Simulation summary

| Formula | Symmetry | Case | Method | Remark | Result |
|---|---|---|---|---|---|
| Mg2HgS2Te | Imm2 | - | GGA-PBEsol | without LO-TO splitting | top zone-centre optical mode 333 cm-1 |
| Mg2 S1 Se3 Sn2 | P3m1, #156 | - | r²SCAN | - | formation energy from the elements -0.82 eV/atom |
| Cr1 N6 Nb3 Zr2 | P3m1, #156 | spins ferromagnetic | r²SCAN | - | atomic volume 10.9 A^3/atom |
| Cd1 Hg1 S1 Te1 | P3m1, #156 | - | Stillinger-Weber (force field) | - | atomic volume 29.0 A^3/atom |
| C5 Mo1 Si3 W1 | R3m, #160 | -4.5% biaxial strain in the (0001) plane, other dimensions held | MN15-L | - | density of states within about 0.2 eV of the Fermi energy 0.381 states/eV per atom |
| W2S | C2/m | on the lattice of W2Se | GGA-PBEsol | - | calculated energy gap 0.00 eV |
| Al4 Ge1 Sn1 Te2 | I4̄, #82 | -2.4% uniaxial strain along [110] | HSE | - | calculated energy gap 1.38 eV |
| Ag2 Li1 Rb1 Te2 | P3̄m1, #164 | - | GGA-PBEsol | - | atomic volume 26.8 A^3/atom |
| SnGe5Se6 | P2/m | - | WC | doubtful: it includes the strain energy of another functional's geometry | formation energy from the elements -0.28 eV/atom |
| Ag2 Ga1 S4 Sc1 | C2, #5 | C2 order | r²SCAN | - | direction-averaged hole mass mh (harmonic mean) 1.508 m0; energy difference ΔE with respect to the I4̄ ordered configuration 2.298 meV atom⁻¹ |
| Y4BiSb3 | Cmmm | at 2 GPa | r²SCAN | - | unit-cell parameter a 8.739 angstrom; cell parameter along the b axis 12.35 angstrom; unit-cell edge length c 4.363 angstrom; mass density 6.556 g cm⁻³; avg. NN distance rNN 3.078 angstrom; shortest bond length from Sb to its first coordination sphere 3.068 angstrom |
| Al3 Co1 Ge2 Sc3 | P6̄2m, #189 | - | GGA-PBEsol | - | lowest optical phonon frequency at Γ (imaginary shown as negative) 168.3 cm-1 |
| Br6 Hg1 Mn1 | C2/m, #12 | - | r2SCAN+rVV10 | - | atomic volume 28.2 A^3/atom |
| Nd2CoO4 | I4/mmm | - | SevenNet-0 (machine-learned potential) | - | atomic volume 14.0 A^3/atom |
| L10 AuCu | - | +1.6% uniaxial strain along [110] | HSE | - | density of states within about 0.2 eV of the Fermi energy 0.246 states/eV per atom |
| Ag1 Co4 Fe1 | Pmm2, #25 | - | LAK | - | density of states within about 0.2 eV of the Fermi energy 0.621 states/eV per atom; spin polarization ratio near the Fermi energy -58.77 %; largest single-site spin moment (m_max) 3.027 μ_B |